Calculated properties

[DD-PBE0 on HSE06 geometries] β-Ga2O3 [C2/m, #12], S_{O}–Fe_{Ga}, charge +2, spin 5/2, on the O site with 3 Ga at a mean 1.91 Å and the Ga site with 6 O at a mean 2.00 Å, about C1 symmetry, nucleus: S with 1 O at 1.67 Å, 2 Ga at 2.25 to 2.37 Å and 1 Fe at 2.63 Å, part of the defect, 2.63 Å from the atom with the most spin (remark: the isotropic part lacks core polarization): A_iso(³³S) = 12.5 MHz, ³³S axial hyperfine coupling constant b (where A∥ = a + 2b) = 1.38 MHz
[r²SCAN] InP [F-43m, #216], interstitial Cu at the core of the pure-edge Lomer dislocation with In core atoms, Burgers vector 1/2⟨110⟩, line along ⟨110⟩, glide plane (001), core structure: 5/7 ring, one defect per 16.7 Å of line (remark: the crystal between the cell's cores is strongly sheared): shortest interatomic distance from Cu in the bulk crystal (charge state +1) = 2.38 Å, q_Löwdin(Cu), bulk, defect charge +1 = 0.81 e
[r²SCAN] AlTi [P4/mmm, #123], L1₀, uniaxial compressive stress along [100], all other stress components zero: elastic modulus E in the small-strain limit = 132 GPa
[r²SCAN] Mo [Im-3m, #229], Ni_Mo-C_i pair, 1.96 Å pair in a 108-site cell, 4 host atoms common to both first shells, C–Mo coordination number 4: relaxation volume change ΔV_rel on pairing = 0.4 Å³, maximum displacement d_max of the host atoms = 0.36 Å, partial charge on nickel from Bader analysis = -0.19 e, d_min(Ni-Mo) = 2.76 Å, offset Δr(Ni) from the lattice site = 0.17 Å, partial charge on carbon from Bader analysis = -1.38 e
[HSE06] wurtzite GaN [P63mc, #186], Zn_{Ga}–Zn_{Ga}, lowest-energy configuration for each charge state (remark: the pair may not be bound; its two charges lie on unlike sites or axes; not checked against measurements): double acceptor level (-/2-) above Ev = 1.17 eV, linear pressure coefficient of ε(-1/-2) − E_VBM = 5 meV/GPa, pressure coefficient of the depth of the (-1/-2) charge transition level below the conduction band edge = 33 meV/GPa
[r²SCAN] glassy In2O3, O atom (bonded to 4 In; 2.66 Å from the defect) at an O vacancy (charge 0; the missing O was bonded to 4 In; nearest metals In at 1.8 Å, In at 1.9 Å, In at 2.2 Å, In at 2.9 Å and In at 3.5 Å) (remark: not checked against measurements; a learned potential made the glass; it may ionize in a larger cell; with the core hole its sign may differ): ΔEB(O 1s, initial state) with respect to the pristine-film O average = 0.41 eV, initial-state ΔBE(O 1s) vs. the same atom without the defect = 0.14 eV
[CCSD(T)//ωB97X-D3(BJ)] removal of OH from gaseous C2F5CH2OH to leave CF3CF2CH2, parent molecule: 2,2,3,3,3-pentafluoro-1-propanol (remark: not checked against measurements): ΔE_diss(0 K) = 3.98 eV
[r²SCAN] In vacancy in the interface region of Al2O3 on In-terminated InP(001), depth 1.2 Å into InP from interface 1 (top cation-terminated InP(001)/Al2O3 interface), bonded to 2 O and 2 P (remark: one site in one model; includes a wider rearrangement of the stack; not converged with the cell's size; the same calculation in HSE06 missed its lab check): (+1/-1) charge transition level above the VBM of InP = 0.82 eV
[r²SCAN on HSE06 geometries] wurtzite AlN [P63mc], Be on Al's site next to Zn on Al's site, charge +1, spin 3/2, about Cs symmetry, nucleus: N with 3 Al at 1.90 to 1.93 Å and 1 Zn at 2.11 Å, 5.29 Å from the atom with the most spin (remark: a lower, rearranged state exists; a state with opposed spins is lower; the ground state is unsure): quadrupolar coupling constant CQ for nitrogen-14 = 4.45 MHz, spin-up minus spin-down electron count in the atom's Voronoi cell = 0.476 electrons
[HSE06 on r²SCAN geometries] amorphous In-Ga oxide (In:Ga = 1:2), O atom (bonded to 1 In and 2 Ga; to 2 In and 1 Ga without the defect; 3.91 Å from the defect) at interstitial H (charge -1; as a hydroxyl; nearest metals Ga at 2.3 Å, In at 2.5 Å, In at 2.5 Å, In at 2.8 Å and Ga at 3.1 Å) (remark: such values missed their lab check; a learned potential made the glass; metals trap two of the electrons, and in HSE06 such forms are almost never as stable as charge +1; includes a lasting rearrangement of the glass): C_Q(¹⁷O) = 4.21 MHz
[PBE0-D3(BJ)/SMD//B3LYP-D4] aqueous AlCl2(H2O)-PH2 + HCl reaction (Al–P cleavage, AlP cluster model), 3 more waters included explicitly, 1 mol dm⁻³ etchant with its components already associated, metal first takes up the new ligand (remark: this method missed its lab check; the metal has fewer neighbors than in many solids, so may react far more easily than its film; the metal may hold too few waters; ωB97M-V's barriers on metals are below measured ones): maximum Gibbs energy rise from the reactants or any minimum to a later transition state at 25 °C = 50.6 kJ/mol, lg(k/s⁻¹) per bond from Eyring theory at 25 °C and c(preassociated etchant) = 1 mol/L = 3.9
[HSE06 on r²SCAN geometries] amorphous gallium-zinc oxide (1:2 Ga:Zn), Ga atom (neighbours O at 1.82, 1.89 and 1.90 Å; H at 1.56 Å; nearest metal Zn at 2.83 Å; 1.56 Å from the defect) at interstitial H (charge -1; as H on metal; nearest metals Ga at 1.6 Å, Ga at 2.4 Å, Zn at 3.0 Å, Zn at 3.2 Å and Zn at 3.3 Å) (remark: such values missed their lab check; a learned potential made the glass; usually not the lowest form at this charge; includes a lasting rearrangement of the glass): ⁷¹Ga QCC (C_Q) = 25.7 MHz, electric-field-gradient (EFG) asymmetry η = 0.70